Calculated properties

LaPd6Te2 (No. 8) was studied in optB88-vdW, where its density of states within about 0.4 eV of the Fermi energy equals 0.501 states/eV per atom.

Within r2SCAN+rVV10, Fe-site Ni in CoFe (No. 187) (1 in every 18 substituted) is found to have a substitution energy of -0.56 eV.

Sr2InSn (No. 225) was studied in HSE06, where its density of states within about 0.4 eV of the Fermi energy equals 0.525 states/eV per atom.

Ni-site Au in HfNiSi2 (No. 129) (1 in every 8 substituted) was studied in vdW-DF-C09, where its density of states within about 0.4 eV of the Fermi energy equals 0.591 states/eV per atom.

Within rVV10, BiSb3Se4Cl4 (No. 8) is found to have a hole conductivity effective mass (directional harmonic mean) of 0.788 mₑ, a modulus of rigidity (Hill average) of 11.23 GPa, a Hill Young's modulus EH of 29.05 GPa, a highest zone-center phonon frequency of the computed cell of 199.9 1/cm, a mixing enthalpy with respect to P21/m SbSeCl and P21/m BiSeCl of -1.777 meV atom⁻¹ and a Hill-averaged Poisson ratio of 0.293.

Within PBEsol, a SiGe(010) slab (No. 58) (11.8 Å slab, dangling bonds saturated with H) is found to have a conduction band minimum below the vacuum level of 3.57 eV.

Ru-site Au in TiRuNiAl (No. 47) (1 in every 8 substituted) was studied in r²SCAN, where its unit-cell parameter a equals 3.045 Å, its unit cell dimension b equals 4.161 Å, its unit cell dimension c equals 4.237 Å, its average bond length at the dopant site (14 nearest neighbors) equals 2.815 Å and its ΔV_atom/V_atom equals 1.428 %.

In-site Se in zinc-blende indium phosphide (1 in every 16 substituted) was studied in DSH, where its computed widest band gap in the vicinity of the Fermi level equals 0.869 eV, its computed energy of the lowest unoccupied state relative to the highest occupied state equals 0.000 eV, its net magnetic moment of the simulation cell (spin only) equals 1 μB and its largest local spin magnetic moment μ_spin equals 0.244 μB. In experiments on undoped InP (zinc blende, F-43m), the band gap is 1.34 eV (300 K).

Within r²SCAN, Ti substituting for Y in Y2Si2O7 (P21/m) (1 in 8) is found to have a substitution energy of 3.34 eV.

Si-site Pd (next to 4 Hf and 4 Si) in HfSi2 (hafnium disilicide) (No. 15) (1 in every 20 substituted) was studied in optB88-vdW (remark: doubtful: it includes the strain energy of another functional's geometry), where its substitution energy equals -0.56 eV.

Within HSE06, rock-salt thorium mononitride is found to have a computed energy band gap of 0.00 eV.

Within SevenNet-0 (machine-learned potential), Sc4Co3RuC8 (No. 121) is found to have a modulus of rigidity (Hill average) of 61.43 GPa, a Hill Young's modulus EH of 165.9 GPa, a highest zone-center phonon frequency of the computed cell of 1216 1/cm, a mixing enthalpy with respect to P4/nmm ScRuC2 and P4/nmm ScCoC2 of -4.243 meV atom⁻¹, a Hill-averaged Poisson ratio of 0.350 and a longitudinal wave velocity of the polycrystalline aggregate of 7.006 km s⁻¹.

a Pd4AuCu(101) slab (No. 123) (thickness t = 10.7 Å) was studied in WC (remark: doubtful: it includes the strain energy of another functional's geometry), where its surface energy σ equals 1.88 J/m^2.

Within PBEsol, an YCoSn(100) slab (No. 62) (thickness t = 7.2 Å) is found to have a surface energy σ of 1.50 J/m^2.

Within r²SCAN, a neutral O vacancy (site 1 of 4) in CoP2O7 (C2) (30-atom cell) is found to have a largest local spin magnetic moment μ_spin of 3.276 μB.

SrNiCuSi (No. 160) was studied in SevenNet-0 (machine-learned potential), where its formation energy equals -0.41 eV/atom.

Bi-site Ti in BiCrS3 (No. 2) (1 in every 6 substituted) was studied in rVV10, where its substitution energy equals -1.90 eV.

an Y2Co3Ge(10-10) slab (No. 194) (thickness t = 9.0 Å) was studied in HSE06, where its electron work function equals 2.90 eV.

Within r²SCAN, CaPdAs (No. 38) is found to have an average volume per atom of 21.4 Å3/atom.

Within PBEsol, CoNi5S8 (No. 119) is found to have a density of states within about 0.4 eV of the Fermi energy of 0.575 states/eV per atom.

The (111) surface of Rb2PoBr6 (Fm-3m) (18.7 Å film) was studied in r²SCAN, where its conduction band minimum below the vacuum level equals 3.81 eV.

Within PBEsol, Mg3PtAl3Ge2 (No. 189) is found to have an average volume per atom of 17.5 Å3/atom.

a Sc4TiAs5(110) slab (No. 87) (thickness t = 11.9 Å) was studied in PET-OMat-S (machine-learned potential), where its surface energy σ equals 1.02 J/m^2.

Within HSE06, a Ti2MoGe2Si4(001) slab (No. 21) (thickness t = 13.1 Å) is found to have a computed energy band gap of 0.00 eV.